DFT results

| Formula | Case | Functional | Remark | Binding energy (positive if bound) relative to interstitial F 3.2 Å into the h-BN (Fermi level at the CBM of monolayer MoS2) [eV] |
|---|---|---|---|---|
| F at an N vacancy near the interface of hexagonal BN with monolayer MoS2 | 1.8 Å into the h-BN from interface 1 | r2SCAN+rVV10 | one site in one model; includes a wider rearrangement of the stack; its depth differs with its charge; not checked against measurements | 2.92 |